C2H4N2S2 in No. 14 / rVV10 / electron band mass 1.34 m_e
Ac2SeH4 in R-3m / TM / electron band mass 0.51 m_e